Calculated properties

| Formula | System | Method | Remark | E_B(Ir 4f7/2) (E_F = 0, calibrated to one experimental line) [eV] | ΔE_B(Ir 4f7/2) relative to the substrate line [eV] |
|---|---|---|---|---|---|
| bare Ir(111) | surface Ir atom (bonded to 9 Ir, and to N of the adsorbate; 0.1 Å above the adsorbate-free surface's top heavy atom) beside reacted SiH2(NEt2)2 (split into C8H20N2Si (on Ir) and 2 × H (on Ir)), coverage 0.63 per nm² | RPBE ΔSCF on r²SCAN+rVV10 geometries | its lab check passed, but had no case like this; other products may be lower | 60.64 | -0.17 |